Calculated properties

When La4In3 (R-3, #148) is calculated with r²SCAN, the slope of ln(magnetic moment) vs. ln(volume) is 6.23 and the bulk modulus is 41.9 GPa.

When filled skutterudite LaFe4As12 (Im-3, #204) is calculated with r²SCAN, the slope of ln(magnetic moment) vs. ln(volume) is 3.71 and the bulk modulus is 125 GPa.

When MnRuSi (Pnma) is calculated with r²SCAN, the slope of ln(magnetic moment) vs. ln(volume) is 0.71 and the bulk modulus is 149 GPa.

When PdPt8 (I4/mmm, #139) is calculated with r²SCAN, the slope of ln(magnetic moment) vs. ln(volume) is 11.5 and the bulk modulus is 251 GPa.

We ran r²SCAN on La2Ga2Si (Cmcm, #63) and found that its slope of ln(magnetic moment) vs. ln(volume) is -0.41 and its bulk modulus is 70.7 GPa.

When Ti6In2P (P-62m, #189) is calculated with r²SCAN, the slope of ln(magnetic moment) vs. ln(volume) is 2.42 and the bulk modulus is 113 GPa.

We ran r²SCAN+rVV10 on BaIrB (P4/nmm, #129) and found that its slope of ln(magnetic moment) vs. ln(volume) is -0.83 and its bulk modulus is 39.6 GPa.

When CeFe2Si2 (I4/mmm, #139) is calculated with r²SCAN, the slope of ln(magnetic moment) vs. ln(volume) is 0.69 and the bulk modulus is 114 GPa.

When Ti3V4Mo2 (C2/m, #12) is calculated with r²SCAN, the slope of ln(magnetic moment) vs. ln(volume) is 6.45 and the bulk modulus is 146 GPa.

When Mn4InGeC2 (P-6m2, #187) is calculated with r²SCAN, the slope of ln(magnetic moment) vs. ln(volume) is 1.30 and the bulk modulus is 138 GPa.

We ran r²SCAN on WMn4Ru (F-43m) and found that its slope of ln(magnetic moment) vs. ln(volume) is 2.49 and its bulk modulus is 182 GPa.

We ran r²SCAN on Pd5PtCu4 (P4/mmm, #123) and found that its slope of ln(magnetic moment) vs. ln(volume) is 0.37 and its bulk modulus is 183 GPa.

We ran r²SCAN+rVV10 on Cu2ZnMnTe4 (I-42m) and found that its slope of ln(magnetic moment) vs. ln(volume) is 0.62 and its bulk modulus is 53.3 GPa.

When FeRh5In4 (P4/mmm, #123) is calculated with r²SCAN, the slope of ln(magnetic moment) vs. ln(volume) is 0.44 and the bulk modulus is 177 GPa.

When Sr6IrAg (P-31c, #163) is calculated with r²SCAN, the slope of ln(magnetic moment) vs. ln(volume) is 0.18 and the bulk modulus is 17.0 GPa.

When Sc3CrB7 (Cmcm, #63) is calculated with r²SCAN, the slope of ln(magnetic moment) vs. ln(volume) is 1.90 and the bulk modulus is 191 GPa.

When Hf2MnFe (Fm-3m, #225) is calculated with r²SCAN, the slope of ln(magnetic moment) vs. ln(volume) is 1.33 and the bulk modulus is 93.6 GPa.

When Y3ScMg (C2/m, #12) is calculated with r²SCAN, the slope of ln(magnetic moment) vs. ln(volume) is 0.69 and the bulk modulus is 42.7 GPa.

When La5Ge2C2 (Pbam, #55) is calculated with r²SCAN, the slope of ln(magnetic moment) vs. ln(volume) is 0.69 and the bulk modulus is 57.1 GPa.

When Sr3La3Sn4 (Amm2, #38) is calculated with r²SCAN, the slope of ln(magnetic moment) vs. ln(volume) is 1.10 and the bulk modulus is 42.1 GPa.

We ran r²SCAN on Ti5Mn3 (P4/mmm, #123) and found that its slope of ln(magnetic moment) vs. ln(volume) is 5.41 and its bulk modulus is 122 GPa.

When NbV4Ga (Cmmm, #65) is calculated with r²SCAN, the slope of ln(magnetic moment) vs. ln(volume) is 6.30 and the bulk modulus is 119 GPa.

We ran r²SCAN+U on RbMnHP3O10 (C2, #5) and found that its slope of ln(magnetic moment) vs. ln(volume) is 0.02 and its bulk modulus is 31.7 GPa.

When Hf4CoNi (I422, #97) is calculated with r²SCAN, the slope of ln(magnetic moment) vs. ln(volume) is 6.85 and the bulk modulus is 121 GPa.

When MgPt3(SO4)6 (R3, #146) is calculated with r²SCAN, the slope of ln(magnetic moment) vs. ln(volume) is -0.03 and the bulk modulus is 50.6 GPa.

We ran r²SCAN on Ta2Fe (I4/mmm) and found that its slope of ln(magnetic moment) vs. ln(volume) is 2.17 and its bulk modulus is 207 GPa.

When PdScTeO6 (P42nm, #102) is calculated with r²SCAN, the slope of ln(magnetic moment) vs. ln(volume) is -0.25 and the bulk modulus is 172 GPa.

When TiMnCoGa (F-43m) is calculated with r²SCAN, the slope of ln(magnetic moment) vs. ln(volume) is 0.94 and the bulk modulus is 132 GPa.

When HfCo4Cu (F-43m, #216) is calculated with r²SCAN, the slope of ln(magnetic moment) vs. ln(volume) is 1.12 and the bulk modulus is 177 GPa.

We ran r²SCAN+rVV10 on Sr2CuAl (R3m, #160) and found that its slope of ln(magnetic moment) vs. ln(volume) is -2.82 and its bulk modulus is 20.8 GPa.

We ran r²SCAN on Ni9IrZn2 (P4/mmm, #123) and found that its slope of ln(magnetic moment) vs. ln(volume) is 1.88 and its bulk modulus is 204 GPa.

When Cr5Ge3C (P63/mcm, #193) is calculated with r²SCAN, the slope of ln(magnetic moment) vs. ln(volume) is 2.45 and the bulk modulus is 72.7 GPa.